- Y2Rh5SnSi2 (P4/mbm, #127): r²SCAN states at the Fermi level 0.44 per eV per atom
- CsNa2SbBr6 (R3, #146): r2SCAN+rVV10 mean Bader basin volume (Cs) 40.2 Å³, mean Bader basin volume (Na) 9.6 Å³, mean Bader basin volume (Sb) 21.6 Å³, mean Bader basin volume (Br) 42.1 Å³
- Rb2(H6TeO6)(SO4) (P21/c, #14): r²SCAN field gradient Vzz (S) 0.56 ×10²¹ V/m², field gradient's asymmetry (S) 0.97, quadrupole coupling size (S) 0.945 MHz, highest NQR line (S) 0.542 MHz
- Sn3SbTe2 (Immm, #71): r2SCAN+rVV10 volume 30.3 Å³/atom
- TlNpVCl6 (P-31c, #163): r2SCAN+U energy above hull 58 meV/atom, density 4.13 g/cm³
- SrTa4S8 (P-1, #2): r2SCAN+rVV10 mean Bader charge (Sr) 1.52 e, mean Bader charge (Ta) 1.75 e, mean Bader charge (S) -1.06 e
- W2BeB (Amm2, #38): r²SCAN resistivity times mean free path along worst axis 11.3 ×10⁻¹⁶ Ω m²
- BaYb2Mo4O16 (C2/c): r²SCAN net magnetic moment 0.09 μB/atom
- Nb2RhTe6 (C2/m, #12): r2SCAN+rVV10 states at the Fermi level per eV per atom of its element (Rh 4d) 0.35, states at the Fermi level per eV per atom of its element (Nb 4d) 0.81, states at the Fermi level per eV per atom of its element (Te 5s) 0.015, states at the Fermi level per eV per atom of its element (Te 5p) 0.33
- CTAS (Ca3Al3TaSi2O14): r²SCAN mean Bader basin volume (Ca) 12.3 Å³, mean Bader basin volume (Al) 3.5 Å³, mean Bader basin volume (Ta) 8.8 Å³, mean Bader basin volume (Si) 2.8 Å³, mean Bader basin volume (O) 15.1 Å³
- HfZnAl2 (P4/mmm, #123): r²SCAN (remark: metallic, and in good metals electrons carry most of the heat) electronic thermal conductivity by Wiedemann Franz at 300 K 120 W/(m K), bulk over shear modulus 1.34, longitudinal sound speed 5.54 km/s, transverse sound speed 3.39 km/s, mean sound speed 3.74 km/s, Debye temperature 439 K, minimum lattice thermal conductivity 1.1 W/(m K)
- AgRhS2 (P21/m, #11): r2SCAN shifted to the HSE06 gap refractive index at 589 nm (along b) 4.07, refractive index at 589 nm (at 3° from a) 4.13, refractive index at 589 nm (nearly perpendicular to the ab plane) 4.42
- RbSrBeCl5 (C2/c): r2SCAN+rVV10 electron mass (at 2° from c) 0.53 m_e, electron mass (across that direction) 0.48 m_e
- Cs2KAlP2 (Ibam, #72): r2SCAN+rVV10 formation energy -0.67 eV/atom
- LaMgGa2 (Pnma, #62): r²SCAN nearest neighbours (Ga–Ga) 2.46 Å, nearest neighbours (Mg–Ga) 2.75 Å, nearest neighbours (La–Ga) 3.20 Å
- GaIF (P-1, #2): r2SCAN+rVV10 calculated band gap 2.47 eV
- Ca3Ag2Br8 (C2/m, #12): r2SCAN+rVV10 electron mass (along b) 0.34 m_e, electron mass (at 4° from [10−1]) 0.59 m_e, electron mass (at 27° from the normal to the ab plane) 0.68 m_e
- SrMoNiP2 (I-4m2): r²SCAN elastic constant (C11) 189 GPa, elastic constant (C12) 68.0 GPa, elastic constant (C13) 51.6 GPa, elastic constant (C33) 104 GPa, elastic constant (C44) 26.0 GPa, elastic constant (C66) 80.2 GPa
- ZrTiIr2 (Cmcm): r²SCAN elastic constant (C44) 114 GPa, elastic constant (C55) 105 GPa, elastic constant (C66) 61.9 GPa
- FrCdAuS2 (Cmme): r2SCAN+rVV10 quadrupole coupling size (S) 7.28 MHz, highest NQR line (S) 3.76 MHz
- Y5Sn3C (P63/mcm, #193): r²SCAN net magnetic moment 0.06 μB/atom
- CaYCuTeS2 (Cmcm, #63): r²SCAN mean Bader charge (Ca) 1.53 e, mean Bader charge (Y) 1.96 e, mean Bader charge (Cu) 0.23 e, mean Bader charge (Te) -1.09 e, mean Bader charge (S) -1.32 e
- CaAgAu (Imm2, #44): r²SCAN colour CIELAB (L*) 87, colour CIELAB (a*) -5, colour CIELAB (b*) 5, colour CIELAB (C*) 7
- C10H10N2O4 (P21/c): r2SCAN+rVV10 shifted to the HSE06 gap refractive index at long wavelengths 1.69, electronic permittivity 2.86, refractive index at 589 nm 1.74, birefringence at long wavelengths 0.283, birefringence at 589 nm 0.346, Abbe number 19